Computed values

| crystal | functional | remark | result |
|---|---|---|---|
| amorphous Si3N4/GaAs(100) | r2SCAN with HSE06 band edges | not checked against measurements | VBO (GaAs − Si3N4) 0.71 eV; IPE threshold 3.06 eV |
| amorphous Y0.6P0.4O1.9/GaN | r2SCAN with hybrid band edges | a learned potential made the glass | VBO (GaN − Y0.6P0.4O1.9) 1.408 eV |
| largely disordered Al3Pt deposited on amorphous HfO2, with 7 interfacial O atoms per nm² | r2SCAN with HSE06 band edges | a learned potential made the glass; doubtful | Schottky barrier height for holes 4.425 eV |
| MoZr on amorphous HfO2 | r2SCAN with HSE06 band edges | a learned potential made the glass; doubtful | Schottky barrier height for holes 4.304 eV |
| crystalline W3TiN4 deposited on amorphous HfSiO4, with 2 interfacial O atoms per nm² | r2SCAN with HSE06 band edges | a learned potential made the glass; doubtful | Schottky barrier height for holes 4.339 eV |
| TiZr deposited on amorphous HfO2 | r2SCAN with HSE06 band edges | a learned potential made the glass; doubtful | Schottky barrier height for holes 4.302 eV |
| largely disordered Ca3Ru on amorphous ZrO2 with 4.5 O/nm² between them | r2SCAN with HSE06 band edges | a learned potential made the glass; doubtful | Schottky barrier height for holes 4.472 eV |
| Ta3Pd deposited on amorphous SiO2 | r2SCAN with HSE06 band edges | a learned potential made the glass; doubtful | Schottky barrier height for holes 5.102 eV |